DFT results

Task: estimate the DFT-r2SCAN result for LaCo<sub>4</sub>Ru (space group No. 187).
Answer: largest atom-resolved magnetic moment 2.03 Bohr magnetons, magnetization 1.04 T, absolute spin polarisation at the Fermi level 70 % and energy gain of the FM state over the most stable alternative spin configuration 35 meV per magnetic atom

Task: estimate the DFT-r2SCAN result for NbV3Pd8 (space group Pmmm).
Answer: largest atom-resolved magnetic moment 1.64 Bohr magnetons, magnetization 0.00 T, absolute spin polarisation at the Fermi level 0.00 % and energy gain of the FM state over the most stable alternative spin configuration -111 meV per magnetic atom

Task: estimate the r2SCAN+rVV10 result for ZnPdScF<sub>7</sub> (space group No. 2).
Answer: largest atom-resolved magnetic moment 1.40 Bohr magnetons, magnetization 0.00 T and energy gain of the FM state over the most stable alternative spin configuration -25 meV per magnetic atom

Q: What does DFT-r2SCAN give for Mn<sub>2</sub>AsTe (space group No. 187)?
A: The largest atom-resolved magnetic moment is 4.04 Bohr magnetons, the magnetization is 0.00 T, the absolute spin polarisation at the Fermi level is 0.00 % and the energy gain of the FM state over the most stable alternative spin configuration is -20 meV per magnetic atom.

Q: What does DFT-r2SCAN give for Li<sub>2</sub>Y<sub>2</sub>FeS<sub>5</sub> (space group No. 8) (remark: the magnetic order is undecided)?
A: The largest atom-resolved magnetic moment is 3.22 Bohr magnetons and the magnetization is 0.00 T.

Task: estimate the DFT-r2SCAN result for CuPd<sub>2</sub>F<sub>6</sub> (space group No. 14).
Answer: largest atom-resolved magnetic moment 1.35 Bohr magnetons, magnetization 0.00 T and energy gain of the FM state over the most stable alternative spin configuration -71 meV per magnetic atom

Task: estimate the r2SCAN+U+rVV10 result for Mg<sub>2</sub>MnSnO<sub>6</sub> (space group No. 146) (remark: the magnetic order is undecided).
Answer: largest atom-resolved magnetic moment 2.63 Bohr magnetons, magnetization 0.00 T and energy gain of the FM state over the most stable alternative spin configuration 0.0 meV per magnetic atom

Task: estimate the DFT-r2SCAN result for Co<sub>2</sub>Ru<sub>5</sub> (space group No. 12).
Answer: largest atom-resolved magnetic moment 2.06 Bohr magnetons and absolute spin polarisation at the Fermi level 16 %

Q: What does r2SCAN+rVV10 give for Co<sub>2</sub>Al<sub>2</sub>S<sub>5</sub> (space group No. 5) (remark: the magnetic order is undecided)?
A: The largest atom-resolved magnetic moment is 2.36 Bohr magnetons, the magnetization is 0.20 T and the energy gain of the FM state over the most stable alternative spin configuration is -96 meV per magnetic atom.

Task: estimate the DFT-r2SCAN result for CsMn<sub>2</sub>SbBr<sub>2</sub> (space group No. 115).
Answer: largest atom-resolved magnetic moment 4.32 Bohr magnetons, magnetization 0.00 T and energy gain of the FM state over the most stable alternative spin configuration -70 meV per magnetic atom

Task: estimate the r2SCAN+rVV10 result for MnIrGe (space group No. 189).
Answer: largest atom-resolved magnetic moment 3.91 Bohr magnetons, magnetization 1.05 T, absolute spin polarisation at the Fermi level 18 % and energy gain of the FM state over the most stable alternative spin configuration 42 meV per magnetic atom

Q: What does r2SCAN+rVV10 give for CuInAsO<sub>5</sub> (space group No. 129) (remark: the magnetic order is undecided)?
A: The largest atom-resolved magnetic moment is 0.64 Bohr magnetons, the magnetization is 0.11 T, the absolute spin polarisation at the Fermi level is 100 % and the energy gain of the FM state over the most stable alternative spin configuration is 4 meV per magnetic atom.

Q: What does r2SCAN+U+rVV10 give for Fe2O(SO4)2·8H2O (space group P-1)?
A: The largest atom-resolved magnetic moment is 3.72 Bohr magnetons, the magnetization is 0.00 T and the energy gain of the FM state over the most stable alternative spin configuration is -185 meV per magnetic atom.

Task: estimate the DFT-PBEsol result for Mn<sub>3</sub>Ti<sub>8</sub>N<sub>12</sub> (space group No. 12).
Answer: largest atom-resolved magnetic moment 2.61 Bohr magnetons, magnetization 0.48 T, absolute spin polarisation at the Fermi level 17 % and energy gain of the FM state over the most stable alternative spin configuration 118 meV per magnetic atom

Q: What does r2SCAN+rVV10 give for Al2MoTe4 (space group R-3m) (remark: the magnetic order is undecided)?
A: The largest atom-resolved magnetic moment is 1.69 Bohr magnetons, the magnetization is 0.00 T and the energy gain of the FM state over the most stable alternative spin configuration is -1 meV per magnetic atom.

Q: What does DFT-r2SCAN give for Mn<sub>2</sub>CN (space group No. 115)?
A: The largest atom-resolved magnetic moment is 2.63 Bohr magnetons, the magnetization is 0.00 T, the absolute spin polarisation at the Fermi level is 0.00 % and the energy gain of the FM state over the most stable alternative spin configuration is -38 meV per magnetic atom.

Q: What does r2SCAN+rVV10 give for AuAl<sub>2</sub>TiS<sub>5</sub> (space group No. 7)?
A: The largest atom-resolved magnetic moment is 0.41 Bohr magnetons, the magnetization is 0.00 T and the absolute spin polarisation at the Fermi level is 45 %.

Task: estimate the DFT-r2SCAN result for LaHfFe<sub>2</sub> (space group No. 25) (remark: the magnetic order is undecided).
Answer: largest atom-resolved magnetic moment 2.71 Bohr magnetons, magnetization 0.00 T, absolute spin polarisation at the Fermi level 0.00 % and energy gain of the FM state over the most stable alternative spin configuration 0.0 meV per magnetic atom

Task: estimate the r2SCAN+rVV10 result for NdTiTe3 (space group Pnma) (remark: 4f moments left out).
Answer: largest atom-resolved magnetic moment 0.90 Bohr magnetons, magnetization 0.08 T, absolute spin polarisation at the Fermi level 100 % and energy gain of the FM state over the most stable alternative spin configuration 8 meV per magnetic atom

Q: What does DFT-r2SCAN give for AgScIr<sub>2</sub>O<sub>6</sub> (space group No. 2) (remark: the magnetic order is undecided)?
A: The largest atom-resolved magnetic moment is 0.13 Bohr magnetons, the magnetization is 0.04 T, the absolute spin polarisation at the Fermi level is 7 % and the energy gain of the FM state over the most stable alternative spin configuration is -3 meV per magnetic atom.

Q: What does r2SCAN+U give for MnScThO<sub>5</sub> (space group No. 2)?
A: The largest atom-resolved magnetic moment is 3.30 Bohr magnetons, the magnetization is 0.00 T and the energy gain of the FM state over the most stable alternative spin configuration is -9.8 meV per magnetic atom.

Q: What does r2SCAN+rVV10 give for Ag<sub>4</sub>MnO<sub>3</sub>S (space group No. 1) (remark: the magnetic order is undecided)?
A: The largest atom-resolved magnetic moment is 4.24 Bohr magnetons, the magnetization is 0.02 T, the absolute spin polarisation at the Fermi level is 3 % and the energy gain of the FM state over the most stable alternative spin configuration is -30 meV per magnetic atom.

Task: estimate the DFT-r2SCAN result for ZrTiCr2Ge2 (space group P21/m).
Answer: largest atom-resolved magnetic moment 2.85 Bohr magnetons, magnetization 0.00 T, absolute spin polarisation at the Fermi level 0.00 % and energy gain of the FM state over the most stable alternative spin configuration -234 meV per magnetic atom

Task: estimate the r2SCAN+U result for CuMgV<sub>2</sub>O<sub>6</sub> (space group No. 13) (remark: the magnetic order is undecided).
Answer: largest atom-resolved magnetic moment 1.08 Bohr magnetons, magnetization 0.11 T and energy gain of the FM state over the most stable alternative spin configuration 0.0 meV per magnetic atom